{"formula": "trisilylamine adsorbed on Si(111), with one H on each top Si atom", "case": "non-dissociative adsorption, θ = 0.87 nm⁻²", "xc": "HSE06-D3//r2SCAN+rVV10", "remark": "not checked against measurements", "adsorption energy (negative if bound) [eV]": -0.54}